1. NbNiNO in P4/nmm: RPA@r2SCAN formation energy -0.76 eV per atom
2. Si3C4 in C2/m: r2SCAN0 calculated band gap 2.48 eV
3. Na2SiMoN4 in I-4, +3% biaxial strain in the (001) plane: AM05 calculated smallest direct gap 2.557 eV
4. rhombohedral Ta2W3 in R-3m, #166, -4.5% [0001] uniaxial strain: EAM (force field) volume 16.2 Å³ per atom
5. monoclinic La2AlLuO6 in Pm, #6, +1% [001] uniaxial strain: WC (remark: doubtful) hole mass (harmonic mean over directions) 1.984 m_e
6. hexagonal CaAu5 in P6/mmm, #191: r²SCAN bulk modulus 112 GPa
7. monoclinic NiN4H6O4 in C2/m, #12: HSE onset of strong absorption (10 per μm) 4.467 eV, reflectance at 589 nm 8.229 %, refractive index at 589 nm 1.804, extinction coefficient at 589 nm 0.000, refractive index at 193 nm 1.833, extinction coefficient at 193 nm 0.591
8. tetragonal Sc2Cu2Ga in P4/mbm, #127: GGA-PBEsol (remark: doubtful: the k-mesh, or the interpolation on it, may be too coarse) density of states within about 0.2 eV of the Fermi level 0.727 states/eV per atom